| formula | space group | case | functional | remark | electron band mass [mₑ] |
|---|---|---|---|---|---|
| CsZnInBr₆ | P312 | - | DFT-LDA | - | 0.48 |
| CuBTeSe | Cc | - | PBEsol+U | - | 0.41 |
| SrZrF₆ | Fm3̄m | - | r2SCAN+SOC | doubtful | 3.55 |
| HfSiS₄ | I4₁/amd | - | DFT-LDA | - | 0.34 |
| Al₅P₂AsBi₂ | C2 | - | DFT (PBEsol) | doubtful | 0.30 |
| CsKRb₂Mg₄As₄ | I4mm | - | HSE06 hybrid DFT | - | 0.16 |
| AgZn₂AlTe₄ | I4̄2m | - | r2SCAN meta-GGA | - | 0.13 |
| Al₄NP₂As | Cm | - | HSE06 hybrid DFT | doubtful | 0.21 |
| SnHfSi₂O₈ | Cmm2 | - | DFT (PBEsol) | - | 0.36 |
| K₄H₂SeSI₂ | Pm | - | r2SCAN+D3(BJ)-ATM | - | 0.37 |
| Cu₂Ga₂SSe₃ | C2 | - | DFT (PBEsol) | - | 0.05 |
| Na₃LiCl₃Br | P4/mmm | - | DFT (PBEsol) | - | 0.38 |
| Ba₅SSe₄ | Immm | - | DFT (PBEsol) | doubtful | 0.41 |
| Hg2At3Br | Cm | - | r2SCAN+D3(BJ) | - | 0.28 |
| NaSbF6 | R-3 | on the lattice of NaBiF6 | DFT (PBEsol) | - | 0.95 |
| BAl₄As₄Sb | Imm2 | - | DFT (PBEsol) | - | 0.23 |